DFT results

At the MS-PBEl level, NaCrF$_{6}$ (Fm$\bar{3}$m, No. 225) shows a spin polarization near the Fermi level of 100 % and a largest atomic spin magnetic moment of 1.101 μ_B. According to GGA-PBEsol, MnCu$_{4}$Cd$_{5}$ (P4/mmm, No. 123) (remark: doubtful) has a spin polarization near the Fermi level of -23.77 %, a MAE per atom (> 0 for easy axis) of 0.017 meV atom⁻¹ and a uniaxial magnetocrystalline anisotropy constant K$_{u}$ (positive for easy axis) of 0.177 MJ/m³. At the MGGAC level, Rb$_{2}$CuNiCl$_{6}$ (P$\bar{3}$m1, No. 164) (+1% biaxial strain in the (0001) plane) shows a spin polarization near the Fermi level of -100 % and a largest atomic spin magnetic moment of 1.650 μ_B. At the LDA level, Sr$_{2}$Ni$_{4}$Si$_{3}$ (I$\bar{4}$m2, No. 119) (on the lattice of Sr2Pt4Si3) shows a spin polarization near the Fermi level of -7.70 % and a largest atomic spin magnetic moment of 0.239 μ_B. According to GGA-PBEsol, Pd$_{3}$Co$_{2}$In$_{2}$ (C2/m, No. 12) (-1.5% biaxial strain in the (100) plane) has a spin polarization near the Fermi level of -49.63 %, a largest atomic spin magnetic moment of 1.501 μ_B, an energy difference ΔE with respect to the unstrained lattice of 2.991 meV atom⁻¹ and a mean biaxial stress (tension positive) of -2.294 GPa. At the GGA-PBEsol level, Ba6Mn2N6O (R-3) shows a spin polarization near the Fermi level of 56.98 %, an arithmetic mean of the Voigt and Reuss shear moduli of 30.52 GPa, a Hill-averaged Young's modulus of 78.02 GPa, a c$_{11}$ of 117.1 GPa, a c$_{12}$ of 38.37 GPa and a c$_{13}$ of 34.88 GPa. According to AM05, Ca$_{3}$IrO$_{6}$ (Fm$\bar{3}$m, No. 225) has a spin polarization near the Fermi level of 4.16 % and a largest atomic spin magnetic moment of 0.548 μ_B. At the MS2 level, NbMoTi$_{2}$O$_{8}$ (C222, No. 21) (-4.5% biaxial strain in the (001) plane) shows a spin polarization near the Fermi level of 69.13 % and a largest atomic spin magnetic moment of 2.090 μ_B. At the LDA level, FePb4 (P4/mcc) shows a spin polarization near the Fermi level of -20.72 % and a largest atomic spin magnetic moment of 1.889 μ_B. At the r²SCAN level, CaNiO2 (P4/mmm) (at 12 GPa) (remark: doubtful) shows a spin polarization near the Fermi level of -51.29 %. At the MS-B86bl level, NiCoAl$_{4}$ (P3m1, No. 156) shows a spin polarization near the Fermi level of -11.72 % and a largest atomic spin magnetic moment of 0.881 μ_B. At the rVV10 level, HfZrTi$_{2}$Mn$_{2}$Ru$_{2}$ (P$\bar{4}$m2, No. 115) (remark: doubtful) shows a spin polarization near the Fermi level of -24.50 %.